Computed values

When ordered Ga0.5Al0.5As (Pmc21) is calculated with HSE06@PBE, the computed bandgap energy is 1.69 eV. We ran PBE+D3(BJ) on Bi2CaO6Sn (R-3) and found that its computed bandgap energy is 2.40 eV. When CaCo2O4 (Cmcm) is calculated with r2SCAN meta-GGA, the computed bandgap energy is 0.69 eV. When ordered MgSn0.5Ge0.5O3 (R3) (+0.75% shear strain between [0001] and [11-20]) is calculated with HSE06@PBE, the computed bandgap energy is 4.63 eV. We ran DFT-LDA on CoFe7 (Cmmm) (+3.6% shear strain between [010] and [001]) and found that its computed bandgap energy is 0.00 eV. When AuGaSeTe (R3m) is calculated with vdW-DF-cx, the computed bandgap energy is 0.00 eV. We ran DFT (PBE) on FeGdPt (Imma) (-1.2% biaxial strain in the (001) plane) and found that its computed bandgap energy is 0.00 eV. When ordered Sn0.5Ge0.5O2 (Cmmm) (+1.8% shear strain between [001] and [010]) is calculated with GW (G0W0 from PBE), the computed bandgap energy is 2.64 eV. We ran HSE06 hybrid DFT on ordered W0.5Mo0.5O2 (P-6m2) (+1% uniaxial strain along [1-100]) and found that its computed bandgap energy is 0.89 eV. When CdPbSeTe (Amm2) is calculated with PBE+D3(BJ), the computed bandgap energy is 0.00 eV. When Cs2ZrI6 (Fm-3m) (+1.6% biaxial strain in the (001) plane, other dimensions held) is calculated with PBE0@PBE, the computed bandgap energy is 3.72 eV. When BLaNNi (P4/nmm) (+2.4% biaxial strain in the (110) plane, other dimensions held) is calculated with DFT (PBEsol), the computed bandgap energy is 0.00 eV. As measured, unstrained BLaNNi (P4/nmm) has a band gap of 0 eV (a metal, no gap).